DFT results

formula  symmetry  system  theory  cell spin magnetic moment [Bohr magnetons]  maximum local spin moment [Bohr magnetons]
BN  Cmc21  neutral N-site vacancy, biaxially strained by -3% in the (10-10) plane, cell of 32 atoms  PBEsol  0.999  0.206
marcasite-type RuP2  -  Co substituting for Ru, doped with 25% cobalt  PBEsol  0.900  0.521